At the PBEsol level, ordered Al0.25Sc0.25In0.5N in R-3m, #166 shows a direction-averaged hole mass mh (harmonic mean) of 0.570 m₀, a Hill-averaged shear modulus GH of 116.8 GPa, a Young's modulus (Voigt–Reuss–Hill average) of 294.2 GPa, an elastic tensor component C11 of 380.4 GPa and an elastic tensor component C12 of 132.5 GPa.
According to rVV10, TiTeHI in R3m has a direction-averaged hole mass mh (harmonic mean) of 0.976 m₀, a Hill-averaged shear modulus GH of 19.37 GPa, a Young's modulus (Voigt–Reuss–Hill average) of 49.71 GPa, an elastic tensor component C11 of 107.6 GPa and an elastic tensor component C12 of 39.80 GPa.
According to MGGAC, Sr3STe2 in P-3m1, #164 has a direction-averaged hole mass mh (harmonic mean) of 0.508 m₀.
At the EV93 level, CsAuTe2Se in C2/c shows a direction-averaged hole mass mh (harmonic mean) of 0.850 m₀.
At the r2SCAN level, BeCd3S2Te2 in Fmm2, #42 shows a direction-averaged hole mass mh (harmonic mean) of 0.438 m₀.
According to HSE06, KHI2 in R-3m (remark: doubtful) has a direction-averaged hole mass mh (harmonic mean) of 1.017 m₀.
At the r2SCAN level, RbSnAlF6 in P1, #1 shows a direction-averaged hole mass mh (harmonic mean) of 2.172 m₀, a Hill-averaged shear modulus GH of 14.02 GPa, a Young's modulus (Voigt–Reuss–Hill average) of 35.25 GPa, a Poisson's ratio νH in the Hill approximation of 0.257, a vL (polycrystal) of 3.247 km s⁻¹ and a polycrystalline transverse sound velocity of 1.856 km s⁻¹.
According to r2SCAN, NaScOsH6 in F-43m, #216 has a direction-averaged hole mass mh (harmonic mean) of 4.994 m₀.
At the PBEsol level, KGeP in P3m1, #156 shows a direction-averaged hole mass mh (harmonic mean) of 0.325 m₀, a Hill-averaged shear modulus GH of 23.46 GPa, a Young's modulus (Voigt–Reuss–Hill average) of 58.48 GPa, an elastic tensor component C11 of 88.09 GPa and an elastic tensor component C12 of 20.91 GPa.
According to rVV10, ScInSb2S6 in R3m, #160 has a direction-averaged hole mass mh (harmonic mean) of 0.689 m₀.
According to OFR2, Lu4O4H3F in Pm has a direction-averaged hole mass mh (harmonic mean) of 0.854 m₀.
At the r²SCAN+D3(BJ) level, SrS3 in P-42_1m, #113 shows a direction-averaged hole mass mh (harmonic mean) of 1.298 m₀.